According to r2SCAN, an In atom (neighbours O at 2.12, 2.16, 2.24 and 2.42 Å; nearest metal Zn at 3.14 Å; 2.63 Å from the defect) with the most spin in its sphere at an O vacancy holding one H (charge 0; as H on metal; the missing O was bonded to 1 In, 1 Ga and 1 Zn; nearest metals Ga at 1.7 Å, Zn at 2.2 Å, In at 2.6 Å, Zn at 3.1 Å and Zn at 3.5 Å) in low-density a-InGaZnO4 (ρ = 5.53 g/cm³) (remark: a learned potential made the glass; this form is never the stable one in HSE06) has a s contribution to the local spin moment in the PAW sphere of 0.199 electrons, a p-electron spin moment of the atom within its PAW sphere of 0.091 electrons and a net spin of d character in the atom's projector augmented-wave sphere of -0.006 electrons.